Simulation summary

Co in Fm-3m | DFT (r2SCAN) | total magnetic moment per atom 1.83 Bohr magnetons per atom [experiment: saturation moment per atom 1.75 μB (fcc)]
FePtNi in P3m1, (112̄0) surface, film 4.0 angstroms in thickness | DFT (PBEsol) | total magnetic moment per atom 1.38 Bohr magnetons per atom
MnFeNi2 in Pmmm, (110) surface, 6.3 Å film | DFT (PBE) | total magnetic moment per atom 1.99 Bohr magnetons per atom
VNbO4 in I-4m2 | DFT (PBE) | total magnetic moment per atom 0.31 Bohr magnetons per atom
CoAg in R3̄m, (112̄0) surface, film 8.1 angstroms in thickness | WC | total magnetic moment per atom 0.88 Bohr magnetons per atom
L12-ordered PtFe₃, (1 1 1) surface, film 8.6 angstroms in thickness | DFT-LDA | total magnetic moment per atom 2.12 Bohr magnetons per atom
Ni in Fm-3m | revPBE | total magnetic moment per atom 0.66 Bohr magnetons per atom [experiment: saturation moment per atom 0.62 μB (ground state)]
Heusler-type Mn₃Si, (1 1 0) surface, film 7.9 angstroms in thickness | RPBE (remark: doubtful) | total magnetic moment per atom 0.93 Bohr magnetons per atom
CsCl-type CoFe, (1 1 0) surface, film 11.9 angstroms in thickness | DFT (PBE) | total magnetic moment per atom 2.26 Bohr magnetons per atom
MnSb4 in C2/m, (110) surface, 11.8 Å film | RPBE | total magnetic moment per atom 0.62 Bohr magnetons per atom
FeCo2NiPd4 in Pm | vdW-DF-cx | total magnetic moment per atom 1.06 Bohr magnetons per atom
RhNi in P6̄m2 | DFT (PBEsol) | total magnetic moment per atom 0.72 Bohr magnetons per atom